DFT results

bare W(100), one impact of a neutral 25 eV He atom, incident along the normal, on a line that passes 0.77 Å from W at the top and 1.23 Å from W 1.5 Å below the top, slab at 0 K
functional: r2SCAN molecular dynamics
remark: not checked against measurements; one trajectory, not a mean
KE of reflected He: 21.60 eV
E_f/E_i of the scattered He: 86.4 %
polar exit angle θ_f of scattered He, measured from the normal: 37 °
angle between the incoming and outgoing velocity vectors of the reflected helium: 143 °